Calculated properties

TaAu3 (space group Pmmn)
functional: HSE
Debye temperature ΘD from the average sound velocity: 246.6 K

monoclinic Ca₂LaYMg₄Si₄ (space group C2/m)
functional: GGA-PBEsol
Debye temperature ΘD from the average sound velocity: 439.1 K